crystal  theory  remark  calculated energy gap including band tails [eV]
glassy Si0.95Sc0.05O1.364N0.407  HSE06 hybrid DFT  a learned potential made the glass  4.531
glassy Si0.79La0.21O1.426N0.313  r2SCAN meta-GGA  a learned potential made the glass  3.434